Relaxed structures from a DFT study of an O vacancy near the interface of HfO2 on Ga-terminated GaAs(001)

They can include metastable forms and reference structures, such as a clean host or a free molecule. Learned potentials proposed many of the starting structures, and made any amorphous part.

A periodic cell (As40Ga48H2Hf38O86, charge +2), relaxed in HSE06:
214
Lattice="11.3358 0 0 0 11.3358 0 0.2078 -0.655 27.7449" pbc="T T T"
Ga 6.031 2.363 0.066
Ga 8.375 0.049 0.223
Ga 5.547 8.228 0.191
Ga 3.414 10.749 0.319
Ga 11.121 2.914 0.405
Ga 2.618 5.483 0.398
Ga 0.453 8.097 0.528
Ga 8.796 5.36 0.774
As 4.455 1.223 1.598
As 7.237 9.598 1.581
As 9.948 1.229 1.698
As 7.154 3.912 1.734
As 4.283 6.781 1.714
As 1.436 3.986 1.833
As 1.698 9.715 1.783
As 10.157 6.95 1.938
Ga 3.003 2.582 3.115
Ga 5.765 5.424 3.126
Ga 0.149 11.148 3.091
Ga 5.869 11.097 3.057
Ga 8.597 2.609 3.23
Ga 2.972 8.233 3.239
Ga 8.632 8.38 3.203
Ga 0.155 5.465 3.337
As 1.544 1.218 4.539
As 7.194 6.88 4.532
As 4.408 9.733 4.537
As 7.195 1.179 4.596
As 4.362 4.043 4.57
As 10.005 4.043 4.638
As 10.073 9.785 4.583
As 1.571 6.89 4.7
Ga 0.137 2.638 6.007
Ga 5.797 2.646 6.001
Ga 8.588 5.495 6.023
Ga 5.799 8.32 5.981
Ga 0.124 8.354 6.041
Ga 2.959 11.132 5.979
Ga 8.649 11.173 6.038
Ga 2.996 5.47 6.065
As 4.36 1.246 7.393
As 1.536 4.065 7.424
As 10.006 6.939 7.412
As 7.194 9.752 7.405
As 10.054 1.266 7.461
As 7.187 4.085 7.461
As 4.393 6.936 7.455
As 1.537 9.77 7.465
Ga 5.781 -0.143 8.826
Ga 2.984 2.682 8.827
Ga 0.102 5.512 8.798
Ga 8.591 8.357 8.837
Ga 0.116 -0.14 8.907
Ga 8.634 2.688 8.892
Ga 5.795 5.536 8.901
Ga 2.963 8.357 8.89
As 1.504 6.894 10.237
As 1.587 1.311 10.27
As 7.18 1.264 10.282
As 4.357 4.103 10.287
As 10.039 4.163 10.291
As 7.191 7 10.315
As 4.384 9.822 10.295
As 9.938 9.801 10.271
Ga 0.209 2.777 11.644
Ga 11.362 8.321 11.565
Ga 2.994 -0.067 11.727
Ga 5.792 2.704 11.705
Ga 2.915 5.506 11.705
Ga 8.62 5.601 11.715
Ga 8.49 -0.178 11.787
Ga 5.806 8.463 11.757
As 10.066 1.366 12.934
As 1.472 9.745 12.878
As 4.327 7.018 13.028
As 7.183 4.201 13.136
As 4.425 1.355 13.238
As 1.553 4.102 13.236
As 9.964 7.043 13.162
As 7.069 9.822 13.391
Ga 11.144 10.925 14.127
Ga 8.563 2.611 14.331
Ga 5.577 5.517 14.442
Ga 0.305 5.845 14.412
Ga 2.783 8.346 14.358
Ga 3.293 3.003 14.655
Ga 8.743 8.557 14.722
Ga 6.021 0.336 14.841
O 1.592 7.064 15.027
O 7.609 1.25 15.09
O 9.804 10.037 15.073
O 4.288 4.441 15.307
H 3.326 9.326 15.454
O 0.549 -0.044 15.806
O 8.997 3.026 16.123
O 5.891 6.198 16.145
O 3.145 2.077 16.215
O 11.142 5.472 16.19
O 8.198 7.857 16.391
O 10.804 8.179 16.553
O 5.849 0.873 16.68
O 5.427 9.199 16.882
Hf 1.664 1.006 17.048
O 0.753 2.828 17.134
Hf 1.296 7.064 17.063
O 3.367 7.336 17.132
Hf 10.527 10.258 17.057
Hf 7.846 1.518 17.192
Hf 10.412 3.923 17.232
Hf 4.203 5.359 17.2
O 3.344 -0.126 17.372
O 8.833 -0.101 17.418
Hf 6.41 7.674 17.432
O 2.18 5.231 17.578
O 1.547 9.043 17.734
Hf 3.642 9.298 17.845
Hf 9.657 7.433 17.972
Hf 4.559 1.545 18.09
O 9.256 5.409 18.229
O 4.091 3.61 18.265
O 11.455 0.342 18.383
O 9.26 2.404 18.642
O 5.287 6.25 18.662
Hf 1.941 3.717 18.822
O 2.455 1.732 18.938
O 6.564 1.994 18.863
O 0.164 6.985 18.857
O 7.846 7.966 18.93
O 10.291 9.239 18.874
O 11.283 4.036 19.147
O 4.907 8.674 19.417
Hf 0.872 8.953 19.697
O 4.466 0.392 19.766
Hf 10.417 1.281 19.917
O 2.661 10.032 19.87
Hf 9.639 4.801 20.122
O 2.49 7.358 20.06
O 7.702 4.331 20.499
Hf 4.484 6.833 20.478
Hf 2.398 0.613 20.692
Hf 7.425 2.261 20.692
O 2.284 4.539 20.656
O 8.677 0.679 20.799
Hf 7.905 8.164 20.877
Hf 4.752 10.058 20.909
O 0.432 10.777 20.941
O 0.76 1.941 21.006
O 9.248 6.619 21.045
O 9.762 2.944 21.168
O 5.098 4.792 21.212
O 6.384 6.949 21.223
Hf 1.494 6.402 21.526
O 6.656 9.703 21.451
O 11.169 5.215 21.552
O 0.383 8.175 21.566
O 3.542 2.084 21.736
O 9.131 9.527 21.742
O 6.205 0.935 21.79
O 4.302 8.379 22.012
Hf 3.577 3.984 22.237
Hf 6.827 5.162 22.172
O 3.468 -0.323 22.273
Hf 11.377 3.294 22.427
O 3.309 6.15 22.355
Hf 7.8 -0.344 22.571
Hf 10.908 9.915 22.577
O 7.248 3.182 22.728
Hf 10.08 6.439 23.062
O 7.994 6.584 23.195
O 9.704 0.172 23.324
Hf 4.614 1.103 23.343
O 1.867 3.831 23.351
O 0.778 6.506 23.548
O 10.022 4.437 23.611
Hf 4.209 7.439 23.803
O 10.266 8.409 23.827
O 4.701 3.204 23.922
O 5.633 5.705 23.916
O 0.181 2.132 24.024
O 6.592 0.775 24.236
O 7.806 9.855 24.241
O 0.591 10.645 24.285
O 2.869 1.257 24.558
O 2.631 8.391 24.649
O 4.622 10.641 24.584
Hf 7.292 2.617 24.683
O 5.827 8.156 24.707
Hf 2.574 10.477 24.866
Hf 10.535 0.721 25.1
O 3.373 5.923 25.076
Hf 7.26 6.647 25.13
Hf 1.773 2.874 25.209
O 7.657 4.561 25.17
O 9.516 6.443 25.245
O 9.134 2.276 25.326
Hf 1.492 6.554 25.423
Hf 6.32 10.032 25.508
Hf 4.889 4.567 25.593
O 0.562 4.66 25.643
Hf 9.806 4.405 25.656
Hf 9.741 8.592 25.695
O 5.963 2.802 26.3
O 7.86 8.251 26.313
O 0.557 1.713 26.443
O 9.757 10.531 26.401
O 3.223 3.789 26.54
O 11.466 7.893 26.499
O 5.874 6.096 26.621
O 2.514 10.601 26.725
O 7.099 0.143 27.044
H 8.555 5.448 27.172
O 5.044 9.15 27.188
O 10.166 3.588 27.539
O 1.893 6.279 27.474

A periodic cell (As40Ga48H2Hf38O86, charge +1, net moment 1 μB), relaxed in HSE06:
214
Lattice="11.3358 0 0 0 11.3358 0 0.2078 -0.655 27.7449" pbc="T T T"
Ga 8.286 0.253 0.216
Ga 3.386 10.835 0.16
Ga 11.088 3.041 0.321
Ga 5.532 8.305 0.252
Ga 5.929 2.648 0.417
Ga 2.52 5.564 0.447
Ga 0.409 8.158 0.547
Ga 8.703 5.563 0.787
As 4.354 1.254 1.632
As 7.174 9.732 1.592
As 9.967 1.331 1.673
As 4.228 6.862 1.744
As 1.694 9.814 1.728
As 1.361 4.051 1.864
As 7.166 4.119 1.92
As 10.146 7.033 2.001
Ga 2.935 2.644 3.134
Ga 0.148 11.232 3.06
Ga 5.788 11.157 3.09
Ga 5.712 5.571 3.221
Ga 2.924 8.329 3.229
Ga 8.605 8.495 3.195
Ga 8.611 2.678 3.25
Ga 0.12 5.529 3.379
As 7.176 1.236 4.584
As 1.513 1.268 4.568
As 4.323 4.099 4.586
As 7.181 7 4.575
As 4.362 9.783 4.576
As 10.071 9.868 4.574
As 9.991 4.1 4.687
As 1.557 6.958 4.709
Ga 8.63 -0.108 6.025
Ga 0.117 2.681 6.033
Ga 5.778 2.695 5.994
Ga 8.557 5.558 6.037
Ga 0.098 8.409 6.034
Ga 5.773 8.391 6.016
Ga 2.928 11.183 6.004
Ga 2.969 5.522 6.074
As 4.36 1.279 7.399
As 1.529 4.099 7.435
As 10.002 6.977 7.419
As 7.197 9.803 7.414
As 10.036 1.294 7.469
As 7.167 4.122 7.464
As 4.381 6.968 7.464
As 1.517 9.799 7.477
Ga 5.78 -0.117 8.831
Ga 2.981 2.708 8.826
Ga 0.092 5.533 8.801
Ga 8.584 8.386 8.836
Ga 0.097 -0.122 8.909
Ga 8.617 2.71 8.885
Ga 5.775 5.559 8.905
Ga 2.946 8.371 8.891
As 1.513 6.889 10.243
As 1.588 1.315 10.253
As 7.188 1.269 10.283
As 4.35 4.119 10.292
As 10.037 4.164 10.28
As 7.188 7.014 10.303
As 4.39 9.817 10.282
As 9.948 9.796 10.279
Ga 0.215 2.775 11.629
Ga 11.372 8.303 11.569
Ga 2.997 -0.078 11.696
Ga 5.788 2.701 11.682
Ga 2.909 5.498 11.733
Ga 8.617 5.602 11.686
Ga 8.498 -0.192 11.782
Ga 5.796 8.446 11.757
As 10.11 1.322 12.904
As 1.525 9.698 12.86
As 7.192 4.191 13.088
As 4.358 6.973 13.062
As 9.984 6.994 13.146
As 4.405 1.346 13.181
As 1.533 4.087 13.247
As 7.08 9.79 13.367
Ga 11.208 10.882 14.098
Ga 8.614 2.62 14.241
Ga 2.781 8.266 14.372
Ga 5.582 5.416 14.46
Ga 0.285 5.808 14.475
Ga 3.261 2.947 14.643
Ga 6.006 0.305 14.739
Ga 8.753 8.489 14.675
O 7.563 1.294 14.928
O 9.854 9.944 14.971
O 1.605 6.995 15.058
O 4.272 4.363 15.309
H 3.319 9.278 15.457
O 0.603 -0.142 15.778
O 9.066 2.966 16.036
O 3.123 1.969 16.16
O 5.994 5.971 16.178
O 11.14 5.416 16.251
O 8.288 7.738 16.344
O 10.909 8.116 16.541
O 5.856 0.761 16.563
O 5.568 8.982 16.72
Hf 7.849 1.462 17.009
O 3.443 7.198 17.038
Hf 10.507 10.192 16.971
Hf 1.718 0.889 17.087
Hf 1.373 6.974 17.124
O 8.8 -0.182 17.224
O 0.767 2.732 17.18
Hf 4.238 5.228 17.25
Hf 10.42 3.825 17.27
O 3.406 -0.256 17.358
Hf 6.519 7.482 17.398
O 2.208 5.129 17.628
Hf 3.816 9.158 17.651
O 1.719 8.942 17.81
Hf 9.745 7.361 17.954
Hf 4.587 1.427 18.052
O 11.416 0.249 18.252
O 4.084 3.497 18.289
O 9.225 5.331 18.266
O 6.596 2.102 18.576
O 9.193 2.323 18.575
O 5.317 6.179 18.685
O 10.324 9.179 18.786
Hf 1.952 3.551 18.852
O 0.2 6.924 18.883
O 7.893 7.859 18.905
O 2.501 1.576 18.953
O 11.244 3.935 19.177
O 4.866 8.619 19.344
O 4.971 0.25 19.577
Hf 0.912 9 19.69
Hf 10.544 1.112 19.863
Hf 9.585 4.737 20.145
O 2.508 7.371 20.082
O 2.655 10.159 20.219
Hf 7.619 2.142 20.288
O 8.753 0.465 20.447
Hf 4.489 6.832 20.529
O 2.225 4.61 20.583
O 7.684 4.136 20.814
Hf 4.786 10.082 20.829
O 0.189 10.754 20.758
Hf 7.873 8.105 20.851
O 0.773 1.914 20.997
O 9.705 2.783 21.062
O 9.226 6.58 21.061
Hf 2.202 0.435 21.313
O 4.998 4.796 21.263
O 6.422 6.837 21.341
O 6.706 9.732 21.382
O 11.105 5.132 21.526
Hf 1.434 6.421 21.509
O 0.425 8.211 21.527
O 9.182 9.449 21.648
O 3.476 2.17 21.752
O 6.699 1.218 21.855
O 4.375 8.363 21.974
Hf 3.371 4.087 22.189
Hf 8.023 -0.32 22.311
O 4.008 -0.132 22.355
Hf 11.263 3.195 22.38
Hf 6.643 4.969 22.39
O 3.225 6.238 22.422
Hf 10.964 9.844 22.641
O 1.44 -0.528 22.983
O 9.918 0.324 23.022
Hf 10.01 6.285 23.037
O 1.626 3.963 23.204
O 7.982 6.185 23.311
Hf 4.753 1.527 23.375
O 0.658 6.472 23.523
O 6.361 3.107 23.588
O 9.951 4.242 23.58
O 10.045 8.257 23.667
Hf 4.218 7.636 23.848
O 0.434 1.997 23.912
O 5.577 5.682 24.049
O 3.912 3.473 24.16
O 7.904 10.323 24.223
O 6.158 8.026 24.456
O 2.344 8.355 24.489
O 4.507 9.735 24.487
O 3.058 1.182 24.561
Hf 2.677 10.435 24.638
O 5.984 0.703 24.759
Hf 10.592 0.857 24.953
O 10.971 10.235 24.987
Hf 1.941 2.988 25.064
O 3.376 6.16 25.218
O 9.162 2.18 25.317
Hf 7.14 2.355 25.329
O 9.573 6.358 25.291
Hf 7.359 6.508 25.257
Hf 6.336 9.817 25.336
Hf 1.44 6.619 25.388
O 7.769 4.399 25.515
Hf 9.855 4.314 25.602
O 0.613 4.629 25.572
Hf 9.831 8.631 25.569
Hf 4.757 4.699 25.677
O 7.913 8.364 26.154
O 0.529 1.85 26.369
O 11.419 7.897 26.517
O 2.501 10.573 26.544
O 5.732 3.044 26.622
O 3.103 3.906 26.632
O 5.854 6.243 26.674
O 7.323 0.885 27.178
O 5.132 9.25 27.166
H 8.272 5.879 27.468
O 1.8 6.327 27.488
O 10.052 3.728 27.566

A periodic cell (As40Ga48H2Hf38O86), relaxed in HSE06:
214
Lattice="11.3358 0 0 0 11.3358 0 0.2078 -0.655 27.7449" pbc="T T T"
Ga 3.397 10.844 0.171
Ga 5.595 8.338 0.267
Ga 5.965 2.658 0.414
Ga 11.064 3.021 0.366
Ga 2.506 5.588 0.458
Ga 0.382 8.185 0.552
Ga 8.709 5.567 0.791
As 7.27 9.803 1.501
As 4.381 1.263 1.629
As 9.913 1.317 1.685
As 4.232 6.889 1.729
As 1.689 9.83 1.736
As 1.362 4.061 1.87
As 7.169 4.135 1.936
As 10.142 7.041 2.015
Ga 0.131 -0.067 3.046
Ga 5.847 11.14 3.034
Ga 2.946 2.651 3.125
Ga 5.705 5.592 3.214
Ga 2.928 8.343 3.226
Ga 8.577 8.525 3.158
Ga 8.62 2.681 3.253
Ga 0.123 5.536 3.384
As 7.174 1.241 4.581
As 1.52 1.277 4.565
As 4.326 4.11 4.585
As 7.183 7.017 4.569
As 4.385 9.803 4.552
As 10.067 9.873 4.561
As 9.99 4.111 4.695
As 1.561 6.97 4.711
Ga 8.634 -0.101 6.013
Ga 0.123 2.69 6.027
Ga 5.78 2.699 5.987
Ga 8.557 5.573 6.031
Ga 0.094 8.423 6.024
Ga 5.772 8.404 6.005
Ga 2.942 11.19 5.985
Ga 2.971 5.531 6.071
As 4.361 1.288 7.399
As 1.531 4.108 7.438
As 10.002 6.989 7.42
As 7.198 9.814 7.413
As 10.039 1.3 7.466
As 7.169 4.13 7.461
As 4.383 6.979 7.463
As 1.524 9.809 7.467
Ga 5.782 -0.108 8.829
Ga 2.983 2.715 8.826
Ga 0.091 5.542 8.799
Ga 8.583 8.396 8.835
Ga 0.101 -0.116 8.902
Ga 8.619 2.717 8.881
Ga 5.778 5.567 8.9
Ga 2.944 8.38 8.887
As 1.51 6.896 10.245
As 1.59 1.321 10.254
As 7.19 1.279 10.286
As 4.353 4.129 10.293
As 10.037 4.171 10.283
As 7.189 7.02 10.306
As 4.391 9.823 10.282
As 9.951 9.803 10.279
Ga 0.217 2.78 11.63
Ga 11.366 8.305 11.575
Ga 2.996 -0.074 11.696
Ga 5.79 2.713 11.686
Ga 2.91 5.507 11.733
Ga 8.617 5.608 11.692
Ga 8.5 -0.185 11.781
Ga 5.793 8.45 11.759
As 10.11 1.329 12.907
As 1.523 9.7 12.86
As 7.189 4.204 13.101
As 4.352 6.984 13.069
As 4.407 1.353 13.18
As 1.537 4.092 13.248
As 9.977 6.998 13.161
As 7.083 9.792 13.368
Ga 11.202 10.881 14.095
Ga 8.614 2.628 14.245
Ga 2.776 8.275 14.388
Ga 5.582 5.44 14.48
Ga 0.285 5.807 14.481
Ga 3.267 2.953 14.647
Ga 6.012 0.308 14.732
Ga 8.738 8.485 14.703
O 7.572 1.292 14.924
O 9.856 9.935 14.97
O 1.608 6.991 15.068
O 4.281 4.366 15.317
H 3.306 9.277 15.477
O 0.604 -0.146 15.77
O 9.066 2.969 16.038
O 3.122 1.97 16.159
O 5.971 6.01 16.197
O 11.147 5.399 16.251
O 8.249 7.762 16.376
O 10.883 8.091 16.538
O 5.858 0.77 16.551
O 5.518 9.01 16.755
Hf 7.857 1.457 17.012
Hf 10.511 10.177 16.971
Hf 1.712 0.885 17.082
Hf 1.361 6.963 17.134
O 3.433 7.205 17.084
O 8.802 -0.192 17.211
O 0.773 2.726 17.189
O 3.397 -0.254 17.336
Hf 10.423 3.815 17.285
Hf 4.228 5.226 17.263
Hf 6.468 7.515 17.451
O 2.202 5.119 17.643
Hf 3.782 9.171 17.727
O 1.684 8.946 17.791
Hf 4.594 1.412 18.041
Hf 9.722 7.356 17.966
O 11.412 0.246 18.236
O 4.079 3.479 18.288
O 9.236 5.322 18.281
O 6.603 2.079 18.583
O 9.207 2.314 18.562
O 5.312 6.138 18.703
O 10.317 9.172 18.782
Hf 1.96 3.54 18.873
O 0.191 6.919 18.888
O 7.885 7.851 18.932
O 2.499 1.551 18.975
O 11.252 3.921 19.188
O 4.923 8.566 19.346
O 4.982 0.184 19.523
Hf 0.907 8.987 19.691
Hf 10.563 1.105 19.862
O 2.51 7.356 20.071
O 2.688 10.124 20.144
Hf 9.595 4.727 20.168
Hf 7.641 2.129 20.296
O 8.781 0.449 20.438
Hf 4.489 6.8 20.548
O 2.242 4.603 20.592
O 0.211 10.746 20.726
O 7.692 4.125 20.827
Hf 4.82 10.051 20.828
Hf 7.882 8.081 20.882
O 0.779 1.902 21.017
O 9.709 2.765 21.061
O 9.243 6.569 21.072
Hf 2.247 0.435 21.24
O 4.994 4.779 21.281
O 6.416 6.818 21.345
O 6.724 9.713 21.397
O 11.111 5.105 21.541
Hf 1.424 6.405 21.503
O 0.435 8.202 21.527
O 3.479 2.176 21.749
O 9.207 9.434 21.651
O 6.737 1.2 21.842
O 4.361 8.353 21.973
Hf 3.37 4.079 22.227
Hf 8.054 -0.336 22.316
O 4.055 -0.114 22.287
Hf 11.247 3.158 22.417
Hf 6.638 4.941 22.414
O 3.212 6.231 22.426
Hf 11.004 9.849 22.648
O 1.506 -0.539 22.897
O 9.928 0.301 23.048
Hf 10.009 6.29 23.069
O 1.612 3.927 23.214
O 7.966 6.198 23.301
Hf 4.726 1.502 23.395
O 0.66 6.454 23.521
O 6.325 3.085 23.574
O 9.93 4.239 23.575
O 10.052 8.275 23.697
Hf 4.179 7.639 23.856
O 0.396 1.982 23.97
O 5.555 5.668 24.053
O 3.886 3.459 24.192
O 7.893 10.292 24.212
O 6.114 8.025 24.449
O 2.299 8.342 24.499
O 4.436 9.743 24.49
O 3.036 1.153 24.559
Hf 2.583 10.414 24.673
O 5.972 0.677 24.757
O 11.159 10.223 24.884
Hf 10.573 0.812 25.027
Hf 1.92 2.976 25.091
O 3.343 6.164 25.224
O 9.149 2.189 25.281
Hf 7.128 2.346 25.343
O 9.569 6.327 25.28
Hf 7.357 6.511 25.252
Hf 6.296 9.813 25.319
Hf 1.401 6.617 25.402
O 7.748 4.393 25.507
Hf 9.835 4.295 25.602
O 0.601 4.614 25.574
Hf 9.817 8.744 25.586
Hf 4.742 4.711 25.699
O 7.899 8.344 26.122
O 0.515 1.828 26.41
O 11.371 7.923 26.526
O 5.712 3.06 26.625
O 2.476 10.577 26.584
O 3.084 3.917 26.65
O 5.852 6.256 26.676
O 7.362 0.98 27.123
O 5.139 9.266 27.156
H 8.274 5.875 27.469
O 1.763 6.338 27.495
Ga 8.735 -0.353 27.573
O 10.045 3.721 27.572

A periodic cell (As40Ga48H2Hf38O87), relaxed in r2SCAN:
215
Lattice="11.3358 0 0 0 11.3358 0 0.2078 -0.655 27.7449" pbc="T T T"
Ga 5.955 2.462 0.105
Ga 5.447 8.303 0.197
Ga 8.234 0.07 0.261
Ga 3.312 10.825 0.269
Ga 11.015 2.936 0.432
Ga 2.594 5.475 0.416
Ga 0.444 8.101 0.575
Ga 8.717 5.419 0.787
As 4.374 1.267 1.608
As 7.156 9.612 1.601
As 9.861 1.244 1.735
As 4.241 6.808 1.732
As 1.37 3.999 1.842
As 7.121 3.955 1.794
As 1.656 9.758 1.802
As 10.117 6.97 1.961
Ga 2.938 2.601 3.126
Ga 5.724 5.46 3.148
Ga 5.792 11.128 3.051
Ga 0.091 11.179 3.098
Ga 2.925 8.261 3.243
Ga 8.583 8.402 3.204
Ga 8.559 2.638 3.265
Ga 0.113 5.485 3.349
As 1.496 1.231 4.56
As 7.143 1.193 4.605
As 4.314 4.064 4.58
As 7.161 6.904 4.556
As 4.365 9.75 4.554
As 10.027 9.803 4.593
As 9.976 4.064 4.668
As 1.535 6.908 4.711
Ga 0.104 2.651 6.025
Ga 5.753 2.662 6.003
Ga 8.555 5.513 6.039
Ga 5.766 8.342 5.992
Ga 0.084 8.369 6.041
Ga 2.919 11.146 5.989
Ga 8.605 11.19 6.04
Ga 2.961 5.486 6.073
As 4.332 1.253 7.4
As 1.514 4.071 7.436
As 9.984 6.948 7.424
As 7.17 9.762 7.418
As 10.021 1.271 7.469
As 7.154 4.092 7.467
As 4.368 6.944 7.462
As 1.504 9.775 7.472
Ga 5.758 -0.135 8.832
Ga 2.965 2.686 8.837
Ga 0.082 5.516 8.806
Ga 8.572 8.364 8.844
Ga 0.091 -0.134 8.914
Ga 8.607 2.695 8.895
Ga 5.77 5.543 8.911
Ga 2.935 8.358 8.893
As 1.495 6.884 10.243
As 1.577 1.307 10.274
As 7.164 1.266 10.283
As 4.337 4.106 10.296
As 10.027 4.158 10.289
As 7.185 6.996 10.315
As 4.365 9.816 10.288
As 9.93 9.793 10.275
Ga 0.208 2.781 11.647
Ga 11.358 8.31 11.57
Ga 2.982 -0.082 11.734
Ga 5.778 2.706 11.707
Ga 2.896 5.497 11.734
Ga 8.619 5.596 11.721
Ga 5.786 8.452 11.747
Ga 8.486 -0.177 11.783
As 10.085 1.347 12.911
As 1.485 9.703 12.881
As 4.338 6.995 13.031
As 7.189 4.188 13.126
As 4.407 1.356 13.223
As 9.974 7.027 13.166
As 1.522 4.104 13.264
As 7.052 9.819 13.356
Ga 11.164 10.903 14.106
Ga 8.607 2.615 14.306
Ga 2.808 8.311 14.379
Ga 5.589 5.493 14.453
Ga 0.295 5.857 14.489
Ga 3.271 2.986 14.667
Ga 8.713 8.546 14.679
Ga 6.054 0.361 14.787
O 7.659 1.239 15.031
O 9.779 10.03 15.001
O 1.668 6.993 15.06
O 4.299 4.409 15.293
H 3.374 9.304 15.425
O 0.563 -0.073 15.769
O 9.049 3.032 16.079
O 3.14 2.074 16.219
O 5.942 6.127 16.15
O 11.135 5.5 16.26
O 8.218 7.814 16.327
O 10.919 8.191 16.475
O 5.859 0.952 16.579
O 5.502 9.169 16.808
Hf 10.469 10.258 17.003
Hf 1.668 0.957 17.071
O 0.818 2.81 17.141
Hf 1.421 7.042 17.122
O 3.489 7.296 17.137
O 3.345 -0.16 17.201
Hf 7.863 1.546 17.18
Hf 4.234 5.278 17.232
O 8.756 -0.131 17.337
Hf 10.458 3.853 17.278
Hf 6.398 7.611 17.456
O 2.223 5.181 17.662
Hf 9.733 7.353 17.822
O 1.684 9.008 17.773
Hf 3.774 9.355 17.85
Hf 4.588 1.44 18.039
O 9.322 5.356 18.245
O 11.372 0.351 18.25
O 4.107 3.523 18.302
O 9.295 2.408 18.563
O 5.359 6.085 18.671
O 0.206 6.972 18.845
O 7.934 7.855 18.836
O 10.285 9.178 18.758
O 6.601 2.021 18.859
Hf 2.032 3.594 18.899
O 2.503 1.562 19.028
O 4.933 -0.15 19.198
O 11.33 3.907 19.209
O 4.982 8.464 19.317
Hf 0.858 8.963 19.663
Hf 10.514 1.269 19.888
O 2.552 7.295 20.044
O 2.675 10.054 19.981
Hf 9.695 4.792 20.146
O 7.745 4.384 20.521
Hf 4.525 6.739 20.476
O 8.748 0.675 20.614
Hf 7.52 2.307 20.684
O 2.346 4.527 20.672
O 0.206 10.784 20.682
Hf 8.028 8.124 20.772
Hf 4.893 9.967 20.756
Hf 2.224 0.408 21.091
O 0.745 1.926 21.105
O 9.341 6.601 21.075
O 6.479 6.925 21.136
O 9.728 2.926 21.184
O 5.11 4.78 21.28
O 6.787 9.667 21.276
Hf 1.533 6.406 21.527
O 11.226 5.174 21.588
O 0.491 8.205 21.553
O 9.269 9.494 21.609
O 3.458 2.083 21.832
O 6.481 1.008 21.898
O 4.407 8.317 21.965
O 3.971 -0.229 22.06
Hf 6.848 5.21 22.215
Hf 7.988 -0.391 22.319
Hf 3.569 3.978 22.311
O 3.293 6.155 22.432
Hf 11.345 3.262 22.486
Hf 11.069 9.95 22.627
O 1.572 -0.481 22.826
O 7.279 3.274 22.782
Hf 10.099 6.444 23.085
O 9.818 0.206 23.23
O 8.015 6.632 23.22
O 1.835 3.832 23.415
Hf 4.541 1.101 23.471
O 9.995 4.427 23.644
O 0.769 6.526 23.584
O 10.171 8.424 23.735
Hf 4.226 7.541 23.811
O 5.638 5.831 23.941
O 4.725 3.312 23.992
O 11.491 2.101 24.091
O 7.626 10.231 24.126
O 4.412 10.542 24.54
O 2.842 1.293 24.629
O 2.554 8.399 24.648
O 6.182 0.976 24.671
Hf 7.174 2.717 24.712
O 5.863 8.276 24.708
O 11.488 10.308 24.833
Hf 2.34 10.451 24.818
Hf 10.394 0.749 25.15
O 3.391 6.022 25.149
O 7.627 4.659 25.219
Hf 7.318 6.804 25.15
O 9.004 2.289 25.334
Hf 1.725 2.89 25.277
O 9.587 6.483 25.277
Hf 1.489 6.563 25.447
Hf 6.206 10.223 25.458
Hf 4.899 4.692 25.628
Hf 9.758 4.467 25.663
O 0.536 4.67 25.695
Hf 9.953 8.785 25.654
O 8.015 8.444 26.177
O 0.454 1.734 26.489
O 5.946 3.037 26.464
O 11.522 7.916 26.548
O 9.579 10.664 26.508
O 3.2 3.839 26.557
O 5.905 6.259 26.643
O 2.384 10.671 26.724
O 6.966 0.211 27.141
H 8.464 5.559 27.245
O 4.957 9.221 27.193
O 1.877 6.285 27.53
O 10.071 3.624 27.561
